DFT results

monoclinic zirconia in #14, (Cl_{O}–F_{O}) defect complex, charge 0, on the O site with 3 Zr at 2.05 to 2.16 Å, atom: Zr with 5 O at 2.11 to 2.26 Å, 1 F at 2.32 Å and 1 Cl at 2.46 Å, 2.3 Å from the defect / r2SCAN ΔSCF (remark: such values missed their lab check, which had only other elements) / Zr 3d binding energy shift with respect to the pristine bulk -2.15 eV / initial-state contribution to the Zr 3d core-level shift relative to the perfect crystal -0.91 eV / final-state contribution to the Zr 3d core-level shift relative to the perfect crystal -1.24 eV
amorphous ZrO2 on amorphous Al2O3, Zr atom (bonded to 6 O at 2.05 to 2.60 Å; 2.1 Å from the defect's centre; 1.6 Å into the amorphous ZrO2 from the interface) at an O vacancy (charge 0; 1.8 Å into the amorphous ZrO2 from the interface) in a stack / PBEsol ΔSCF on HSE06 geometries (remark: atoms' shifts narrowly missed their lab check; one small model of the interface) / Zr 3d core-level shift relative to the same atom in the defect-free structure -1.08 eV / initial-state part of the defect-induced Zr 3d BE shift (same atom, with vs. without the defect) -0.27 eV / screening part of the defect-induced Zr 3d core-level shift (same atom, with vs. without the defect) -0.81 eV